Computed values

Crystal, Symmetry, Case, Method, Remark, Result, expt.
Sn2CGe, P3m1, at 8 GPa, LDA, -, average DOS within approximately ±0.2 eV of the Fermi level 0.242 states/eV per atom, -
In2AlGaO6, Cm, "biaxial ε_∥ = +0.75%, (001) plane", PBEsol, -, V/N 12.2 Å^3/atom, -
Na2Bi2S3Te, Cm, "ε_[100] = +1.6%, uniaxial", PBE, -, "harmonic mean of the directional hole effective masses 0.718 mₑ; energy relative to the unstrained structure 0.691 meV per atom; σ (uniaxial, tension positive) 0.604 GPa", -
Al3Si6N11, P4bm, -, PBE+rVV10L, -, harmonic mean of the directional hole effective masses 1.262 mₑ, -
ReO3-type tungstia, -, "ε_[001] = -0.8%, uniaxial", SevenNet-l3i5 (machine-learned potential), -, lowest Γ-point phonon frequency excluding acoustic modes (imaginary reported as negative) -129.1 cm-1, -
PbVN2, R-3m, under 8 GPa, RPBE, doubtful, average DOS within approximately ±0.2 eV of the Fermi level 0.358 states/eV per atom, -
hexagonal lanthanum sesquioxide, -, -, HSE06, -, theoretical band gap 5.40 eV, band gap 6.0 eV
potassium metaniobate, Pm-3m, "ε_[111] = +1.2%, uniaxial", PBEsol, -, "energy relative to the unstrained structure 1.286 meV per atom; σ (uniaxial, tension positive) 2.908 GPa", -
IrNiSi2, Pmm2, +1% biaxial strain in the (001) plane, r2SCAN, -, theoretical band gap 0.00 eV, -
BiSbTe3, -, "sheet, +1.6% biaxial strain in its plane", PBEsol+D3(BJ), -, theoretical lowest direct bandgap 0.979 eV, -
LiAuCu, Imma, -, PET-MAD-S 1.6 (machine-learned potential), -, V/N 15.9 Å^3/atom, -
PbSiO3, Pm-3m, -, PBE+D3(BJ), -, theoretical lowest direct bandgap 3.289 eV, -